PBE0 gives CuAl₂O₄ spinel a calculated least direct gap of 3.65 eV.
HSE06 hybrid DFT predicts that CsBi₄Te₆ (C2/m) has a calculated least direct gap of 0.81 eV. In the lab, it shows a band gap of 0.08 eV (approximate).
CAM-B3LYP predicts that Ba2ZnV2O8 (P21/c) (on the r2SCAN structure) has a calculated least direct gap of 8.37 eV.
B3LYP predicts that Ba3Cr2O8 (R-3m) has a calculated least direct gap of 2.38 eV.
an optimally tuned hybrid with spin-orbit coupling predicts that chalcopyrite CuAlTe₂ (r2SCAN+rVV10 optimized structure) has a calculated least direct gap of 2.20 eV. In the lab, it shows a band gap of 2.06 eV (approximate).
r2SCAN+D3 gives MnGeAs2 (I-42d) a calculated least direct gap of 1.42 eV.
vdW-DF-cx gives Pb₂O₃ (P2₁/c) a calculated least direct gap of 1.16 eV.
HSEsol gives β-FeSe (P4/nmm) a calculated least direct gap of 1.61 eV.
r2SCAN0 gives spinel CdIn₂O₄ a calculated least direct gap of 3.76 eV.
r2SCAN+rVV10 predicts that K₂ZnSn₂Se₆ (P4/ncc) has a calculated least direct gap of 1.94 eV.
HSE06, corrected for spin-orbit coupling gives CsHoZnTe3 (Cmcm) (remark: 4f levels left out) a calculated least direct gap of 1.91 eV. Measurements on it find a band gap of 2.12 eV (orthorhombic, approximate).
HSE06 hybrid DFT predicts that TlBiTe₂ (R3̄m) has a calculated least direct gap of 0.76 eV.
HSE06+D3 gives Na2CdGe2Se6 (Cc) a calculated least direct gap of 2.48 eV.
evGW0 predicts that 1T-PtS₂ (r2SCAN+rVV10 optimized structure) has a calculated least direct gap of 1.54 eV.
HSEsol predicts that PbFeO(BO₃) (Pnma) has a calculated least direct gap of 3.47 eV.
an optimally tuned hybrid gives CsDyZnTe₃ (Cmcm) (r2SCAN+rVV10 optimized structure) (remark: 4f levels left out) a calculated least direct gap of 2.66 eV. Experiment gives CsDyZnTe3 (Cmcm) a band gap of 2.12 eV (approximate value).